Calculations on LaCuAu2 [Cmcm] with HISS yield a computed energy band gap of 0.00 eV.
Calculations on La2Ni2SnSiN2 [P4mm, No. 99] (SL with (m, n) = (1, 1)) with DFT (PBEsol) yield an E_f of -0.96 eV/atom.